r²SCAN predicts that RuAlO4 (P2_1/c) has a highest magnetic moment on any atom of 1.41 μB, a Js of 0.00 T and an energy gain of the FM state over the most stable alternative spin configuration of -166 meV per magnetic atom.